DFT results

With DD-r2SCAN, we obtain for Pd on Si's site in zinc-blende SiGe in F-43m (an ordered alloy, in its lowest form at each charge) (remark: the spin is unsure; not checked against measurements) a lowest principal value of the defect elastic dipole, q = -1, Fermi energy at the valence-band maximum (expansion positive) of -6.3 eV, an elastic dipole tensor, middle principal component, q = -1, E_F at VBM, positive if the defect expands the lattice of -0.9 eV and a highest elastic dipole principal value for the defect with charge -1, Fermi level at the top of the valence band (expansion positive) of 8.9 eV.
With r2SCAN meta-GGA, we obtain for Mo_i in monoclinic HfO2 (in its lowest form at each charge) (remark: the supercell may bias an open shell's anisotropy; not checked against measurements) a lowest principal value of the defect elastic dipole, q = +2, Fermi energy at the valence-band maximum (expansion positive) of -3.3 eV, an elastic dipole tensor, middle principal component, q = +2, E_F at VBM, positive if the defect expands the lattice of 14.6 eV and a highest elastic dipole principal value for the defect with charge +2, Fermi level at the top of the valence band (expansion positive) of 22.5 eV.
With HSE06 hybrid DFT, we obtain for Tc_Si in Si (in its lowest form at each charge) a P_min (q = 0), lowest principal value of the elastic dipole tensor P_ij (P > 0 for expansion) of 0.2 eV, an intermediate eigenvalue of the elastic dipole tensor in charge state 0 (positive for lattice expansion) of 0.2 eV and a largest principal value of the elastic dipole tensor in charge state 0 (positive for lattice expansion) of 1.5 eV.
Calculations on the (V_O–F_O) defect complex in alpha-Al2O3 (in the lowest form on its migration path) with DFT (PBEsol) (remark: the pair may not be bound; a rival form or path lies close; not checked against measurements) yield a lowest principal value of the defect elastic dipole, q = +3, Fermi energy at the valence-band maximum (expansion positive) of 0.2 eV, an elastic dipole tensor, middle principal component, q = +3, E_F at VBM, positive if the defect expands the lattice of 4.3 eV and a highest elastic dipole principal value for the defect with charge +3, Fermi level at the top of the valence band (expansion positive) of 23.6 eV.
With HSE06 hybrid DFT, we obtain for interstitial B in wurtzite GaN in P63mc (in the lowest form on its migration path) (remark: a rival form or path lies close; not checked against measurements) a lowest principal value of the defect elastic dipole, q = +1, Fermi energy at the valence-band maximum (expansion positive) of 11.5 eV, an elastic dipole tensor, middle principal component, q = +1, E_F at VBM, positive if the defect expands the lattice of 15.3 eV and a highest elastic dipole principal value for the defect with charge +1, Fermi level at the top of the valence band (expansion positive) of 25.4 eV.
Calculations on Ag_Ga in monoclinic InGaZnO4 in P2/m (with its cations ordered, in its lowest form at each charge) with DD-r2SCAN (remark: the supercell may bias an open shell's anisotropy; not checked against measurements) yield a lowest principal value of the defect elastic dipole, q = -1, Fermi energy at the valence-band maximum (expansion positive) of 5.9 eV, an elastic dipole tensor, middle principal component, q = -1, E_F at VBM, positive if the defect expands the lattice of 11.8 eV and a highest elastic dipole principal value for the defect with charge -1, Fermi level at the top of the valence band (expansion positive) of 16.0 eV.
Calculations on B_Si in 4H-SiC (in its lowest form at each charge) with HSE06 hybrid DFT (remark: not checked against measurements) yield a P_min (q = 0), lowest principal value of the elastic dipole tensor P_ij (P > 0 for expansion) of -8.3 eV, an intermediate eigenvalue of the elastic dipole tensor in charge state 0 (positive for lattice expansion) of -7.4 eV and a largest principal value of the elastic dipole tensor in charge state 0 (positive for lattice expansion) of -2.8 eV.
Calculations on the (F_i–As_Si) defect complex in alpha-quartz SiO2 (in its lowest form at each charge) with HSEsol (remark: the supercell may bias an open shell's anisotropy; not checked against measurements) yield a lowest principal value of the defect elastic dipole, q = +1, Fermi energy at the valence-band maximum (expansion positive) of -1.3 eV, an elastic dipole tensor, middle principal component, q = +1, E_F at VBM, positive if the defect expands the lattice of 1.1 eV and a highest elastic dipole principal value for the defect with charge +1, Fermi level at the top of the valence band (expansion positive) of 1.7 eV.
With HSE06 hybrid DFT, we obtain for the (H_i–C_O) defect complex in monoclinic HfZrO4 in Pc (an ordered alloy, in its lowest form at each charge) (remark: not checked against measurements) a lowest principal value of the defect elastic dipole, q = -1, Fermi energy at the valence-band maximum (expansion positive) of 5.7 eV, an elastic dipole tensor, middle principal component, q = -1, E_F at VBM, positive if the defect expands the lattice of 10.0 eV and a highest elastic dipole principal value for the defect with charge -1, Fermi level at the top of the valence band (expansion positive) of 13.3 eV.
Calculations on P_Al in L12 Al3Sc with RPBE (remark: not checked against measurements) yield a lowest eigenvalue of the elastic dipole tensor (positive for lattice expansion) of -2.7 eV, a second-largest principal component of the elastic dipole tensor (positive if the defect expands the lattice) of -2.7 eV and an elastic dipole tensor, max. principal value (> 0 for expansion) of 2.0 eV.
With r2SCAN meta-GGA, we obtain for Ta_Mo in C11b MoSi2 (remark: not checked against measurements) a lowest eigenvalue of the elastic dipole tensor (positive for lattice expansion) of 2.6 eV, a second-largest principal component of the elastic dipole tensor (positive if the defect expands the lattice) of 2.6 eV and an elastic dipole tensor, max. principal value (> 0 for expansion) of 7.5 eV.
With r2SCAN meta-GGA, we obtain for Fe_In in cubic In2O3 (in its lowest form at each charge) (remark: the supercell may bias an open shell's anisotropy; not checked against measurements) a lowest principal value of the defect elastic dipole, q = +2, Fermi energy at the valence-band maximum (expansion positive) of -11.4 eV, an elastic dipole tensor, middle principal component, q = +2, E_F at VBM, positive if the defect expands the lattice of -11.4 eV and a highest elastic dipole principal value for the defect with charge +2, Fermi level at the top of the valence band (expansion positive) of -6.3 eV.
With r2SCAN meta-GGA, we obtain for B_As in GaAs (in its lowest form at each charge) a P_min (q = 0), lowest principal value of the elastic dipole tensor P_ij (P > 0 for expansion) of -16.4 eV, an intermediate eigenvalue of the elastic dipole tensor in charge state 0 (positive for lattice expansion) of -4.4 eV and a largest principal value of the elastic dipole tensor in charge state 0 (positive for lattice expansion) of -4.4 eV.
With HSE06 hybrid DFT, we obtain for Cr on Ge's site in diamond-cubic Ge in Fd-3m (in its lowest form at each charge) (remark: a doubtful electronic state) a lowest principal value of the defect elastic dipole, q = -2, Fermi energy at the valence-band maximum (expansion positive) of -0.6 eV, an elastic dipole tensor, middle principal component, q = -2, E_F at VBM, positive if the defect expands the lattice of 5.9 eV and a highest elastic dipole principal value for the defect with charge -2, Fermi level at the top of the valence band (expansion positive) of 5.9 eV.
With HSE06 hybrid DFT, we obtain for Ba_Zr in m-ZrO2 (in its lowest form at each charge) (remark: not checked against measurements) a lowest principal value of the defect elastic dipole, q = -2, Fermi energy at the valence-band maximum (expansion positive) of 15.4 eV, an elastic dipole tensor, middle principal component, q = -2, E_F at VBM, positive if the defect expands the lattice of 27.2 eV and a highest elastic dipole principal value for the defect with charge -2, Fermi level at the top of the valence band (expansion positive) of 36.3 eV.
Calculations on the (Mg_Ga–C_O) defect complex in β-Ga2O3 in C2/m (in its lowest form at each charge) with HSE06 hybrid DFT (remark: the pair may not be bound; not checked against measurements) yield a lowest principal value of the defect elastic dipole, q = -1, Fermi energy at the valence-band maximum (expansion positive) of -2.9 eV, an elastic dipole tensor, middle principal component, q = -1, E_F at VBM, positive if the defect expands the lattice of 12.5 eV and a highest elastic dipole principal value for the defect with charge -1, Fermi level at the top of the valence band (expansion positive) of 16.6 eV.
Calculations on Sb on C's site in C in Fd-3m (in its lowest form at each charge) with r2SCAN meta-GGA yield a P_min (q = 0), lowest principal value of the elastic dipole tensor P_ij (P > 0 for expansion) of 39.2 eV, an intermediate eigenvalue of the elastic dipole tensor in charge state 0 (positive for lattice expansion) of 56.6 eV and a largest principal value of the elastic dipole tensor in charge state 0 (positive for lattice expansion) of 56.6 eV.
Calculations on F on O's site in rutile GeO2 in P42/mnm (in its lowest form at each charge) with HSE06 hybrid DFT (remark: not checked against measurements) yield a lowest principal value of the defect elastic dipole, q = +1, Fermi energy at the valence-band maximum (expansion positive) of -4.3 eV, an elastic dipole tensor, middle principal component, q = +1, E_F at VBM, positive if the defect expands the lattice of 3.0 eV and a highest elastic dipole principal value for the defect with charge +1, Fermi level at the top of the valence band (expansion positive) of 9.9 eV.
Calculations on Al_N in AlN (in its lowest form at each charge) with r2SCAN meta-GGA (remark: not checked against measurements) yield a lowest principal value of the defect elastic dipole, q = -1, Fermi energy at the valence-band maximum (expansion positive) of 23.8 eV, an elastic dipole tensor, middle principal component, q = -1, E_F at VBM, positive if the defect expands the lattice of 29.0 eV and a highest elastic dipole principal value for the defect with charge -1, Fermi level at the top of the valence band (expansion positive) of 35.5 eV.
With HSE06 hybrid DFT, we obtain for In on La's site next to a vacancy of La in hexagonal La2O3 in P-3m1 (in the lowest form on its migration path) (remark: a rival form or path lies close; not checked against measurements) a lowest principal value of the defect elastic dipole, q = -3, Fermi energy at the valence-band maximum (expansion positive) of 2.9 eV, an elastic dipole tensor, middle principal component, q = -3, E_F at VBM, positive if the defect expands the lattice of 5.7 eV and a highest elastic dipole principal value for the defect with charge -3, Fermi level at the top of the valence band (expansion positive) of 6.0 eV.
Calculations on the (V_Ti–Ge_Ti) defect complex in α-Ti (in the lowest form on its migration path) with r2SCAN meta-GGA (remark: a rival form or path lies close; the same calculation in PBEsol missed its lab check) yield a lowest eigenvalue of the elastic dipole tensor (positive for lattice expansion) of -10.6 eV, a second-largest principal component of the elastic dipole tensor (positive if the defect expands the lattice) of -7.9 eV and an elastic dipole tensor, max. principal value (> 0 for expansion) of -5.5 eV.
With DD-r2SCAN, we obtain for Li on Zn's site in wurtzite ZnO in P63mc (in its lowest form at each charge) (remark: unreliable, as a carrier is only weakly bound; not checked against measurements) a P_min (q = 0), lowest principal value of the elastic dipole tensor P_ij (P > 0 for expansion) of -5.3 eV, an intermediate eigenvalue of the elastic dipole tensor in charge state 0 (positive for lattice expansion) of -3.2 eV and a largest principal value of the elastic dipole tensor in charge state 0 (positive for lattice expansion) of -2.8 eV.
Calculations on a vacancy of Si next to interstitial O in β-Si3N4 in P63/m (in its lowest form at each charge) with DD-r2SCAN (remark: the supercell may bias an open shell's anisotropy; not checked against measurements) yield a lowest principal value of the defect elastic dipole, q = -3, Fermi energy at the valence-band maximum (expansion positive) of 7.7 eV, an elastic dipole tensor, middle principal component, q = -3, E_F at VBM, positive if the defect expands the lattice of 14.1 eV and a highest elastic dipole principal value for the defect with charge -3, Fermi level at the top of the valence band (expansion positive) of 18.7 eV.
With HSE06 hybrid DFT, we obtain for Mn_i in anatase TiO2 in I41/amd (in the lowest form on its migration path) (remark: the supercell may bias an open shell's anisotropy; not checked against measurements) a lowest principal value of the defect elastic dipole, q = +3, Fermi energy at the valence-band maximum (expansion positive) of 9.8 eV, an elastic dipole tensor, middle principal component, q = +3, E_F at VBM, positive if the defect expands the lattice of 18.4 eV and a highest elastic dipole principal value for the defect with charge +3, Fermi level at the top of the valence band (expansion positive) of 18.8 eV.